hydroxylated (-111) surface of monoclinic HfO2 with 2.3 terminal OH/nm² and 2.3 bridging OH/nm², band of the skeletal bend at Hf bonded to seven O (mixed with the Mo-C stretch of C bonded to Mo and O; one mode per cell) at the reacting site after the step Mo(CO)6 → Mo(CO)5* + CO, in-plane cell area of 1.3 nm²; GGA-PBEsol (remark: not checked against measurements; the product may have lower forms); infrared intensity (per cell, field normal to the surface): 15 km/mol
isolated neutral Ni–W atom pair, zero of energy at infinitely separated atoms, lowest electronic state obtained; scalar-relativistic r²SCAN (remark: not checked against measurements; lacks spin-orbit coupling, which matters here); interaction energy (1.6 Å apart): 3.866 eV; interaction energy (1.8 Å apart): -0.425 eV; interaction energy (2 Å apart): -1.788 eV
WOF4 adsorbed on hydroxylated α-cristobalite SiO2(101) with 4.9 single Si–OH groups per nm², intact molecule, surface coverage 0.61 nm^-2; r²SCAN+rVV10; shortest bond from adsorbate W to surface O: 2.34 Å; shortest hydrogen bond (O-H···F, from the surface's H to the acceptor): 1.88 Å; largest change in W-F bond length on adsorption: 0.036 Å; largest change in W-O bond length on adsorption: 0.003 Å
Ruddlesden-Popper phase Sr2TiO4 with 1 K-for-Sr and 1 Ta-for-Ti substitutions per 4 formula units, lowest arrangement found, stress-free, space group Pmm2, the ideal Ruddlesden-Popper cell's axes a ≤ b; PBEsol on r²SCAN+rVV10 geometries (remark: not checked against measurements); mean Born effective charge of Sr along a: 2.38 e; mean Born effective charge of Sr along b: 2.38 e; mean Born effective charge of Sr along c: 2.71 e; mean Born effective charge of K along a: 1.11 e; mean Born effective charge of K along b: 1.11 e; mean Born effective charge of K along c: 1.34 e
gas-phase reaction Cr(C2H4)(CO)5 → Cr(CO)5 + C2H4; PBE0-D3(BJ) (remark: this method missed its lab check); bond dissociation enthalpy at 298 K: 116.2 kJ/mol; reaction entropy at 298 K and 1 bar: 164 J/(mol K)
cubic indium arsenide [F-43m], P incorporated on the As sublattice, neutral charge state; HSE; distance from P to In (the 4 nearest In): 2.59 Å; stretching force constant between P and In (the 4 nearest In): 5.2 eV/Å²
gas-phase reaction ZnMe(iPr) → ZnHMe + propene; ωB97M(2)//PBE0-D3(BJ) (remark: not checked against measurements); activation enthalpy at 298 K (one step): 194.3 kJ/mol
amorphous 10:1:1 indium-gallium-zinc oxide, O atom (bonded to 3 In; 3.63 Å from the defect) at an O vacancy (charge +2; the missing O was bonded to 3 In; nearest metals In at 2.3 Å, In at 2.5 Å, In at 3.0 Å, In at 3.2 Å and In at 3.5 Å); LAK on r²SCAN geometries (remark: such values missed their lab check; a learned potential made the glass); quadrupole coupling C_Q of ¹⁷O: 4.48 MHz